Compound & Space group & Functional & Inversion energy by r2SCAN (negative if inverted) [eV] \\
\hline
trigonal Sb$_2$SeI & #164 & r²SCAN with spin-orbit coupling & -0.21 \\
LiBaSb & P63/mmc & r²SCAN with spin-orbit coupling & 1.07 \\